DFT results

## Bi$_{5}$CuS$_{8}$ (space group #5)
r2SCAN results
bulk modulus: 44 GPa

## Ni$_{3}$Pt (space group #139)
r2SCAN results
bulk modulus: 223 GPa

## Sc$_{3}$RhInGa$_{2}$Ge$_{2}$ (space group #38)
r2SCAN results
bulk modulus: 106 GPa

## Sr$_{3}$CrN$_{3}$ (space group #176)
r2SCAN results
bulk modulus: 53 GPa

## Sr3Au4In7 (space group C2/m)
r2SCAN results
bulk modulus: 60 GPa

## Y$_{4}$SiSe$_{2}$S (space group #10)
r2SCAN results
bulk modulus: 80 GPa

## Sc$_{4}$ZrN$_{5}$ (space group #71)
r2SCAN results
bulk modulus: 224 GPa

## HfPdZnIn (space group #216)
r2SCAN results
bulk modulus: 134 GPa

## Sc3AgGa5 (space group P-62m)
r2SCAN results
bulk modulus: 93 GPa